Simulation summary

La3ScAg4 in Im-3m by PET-OMat-S (machine-learned potential) => bulk modulus B 54 GPa
β-tungsten diphosphide by optB86b-vdW (remark: doubtful: it includes the strain energy of another functional's geometry) => ΔHf -0.41 eV atom⁻¹
tetragonal Cu2CeGe2 in I4/mmm, No. 139, +1.5% biaxial strain in the (001) plane by DFT-PBE => V/N 18.0 A^3/atom
monoclinic ordered Hf0.25Zr0.75S2 in C2/c, No. 15 by DFT-PBEsol => mean distance between the S site and its first-shell neighbors 2.832 Å
AlSb in F-43m, +0.5% uniaxial strain along [111] by hybrid DFT (HSE06) (remark: doubtful: the k-points may have missed a band edge, or a crossing of bands) => computed Eg 1.74 eV [measured: unstrained AlSb (F-43m): band gap 1.58 eV (indirect)]
trigonal Al10TaW in P312, No. 149 by DFT-PBE (remark: doubtful) => density of electronic states g(E) within roughly 0.4 eV on either side of the Fermi level 0.284 states/eV per atom
rhombohedral NiFe5 in R-3m, No. 166, +1.6% biaxial strain in the (11-20) plane by DFT-PBE => largest atomic spin magnetic moment 2.815 μB, total energy per atom referenced to zero strain 1.633 meV per atom, mean in-plane normal stress in the tension-positive convention 1.028 GPa
tetragonal VCrSr2O6 in P4/mmm, No. 123, P4/mmm order with 67% unlike pairs by DFT-PBE => computed Eg 0.00 eV
orthorhombic In2Sc2YN5 in Immm, No. 71, +1% biaxial strain in the (100) plane by DFT-PBE (remark: doubtful) => electron band mass 0.41 m0
orthorhombic Ti2NbHfO8 in Pmmm, No. 47, +2% biaxial strain in the (100) plane, other dimensions held by MACE-MPA-0 (machine-learned potential) => total energy per atom referenced to zero strain 11.08 meV per atom, mean in-plane normal stress in the tension-positive convention 7.237 GPa
orthorhombic GaScO3 in Pnma, No. 62, -0.75% uniaxial strain along [001] by DFT-PBE => total energy per atom referenced to zero strain 0.447 meV per atom, stress along the uniaxial loading direction (positive for tension) -1.763 GPa
orthorhombic PbGaCu6 in Pmm2, No. 25 by PET-OMAD-S (machine-learned potential) => min. optical phonon freq. at Γ (imag. as negative) 67.89 cm⁻¹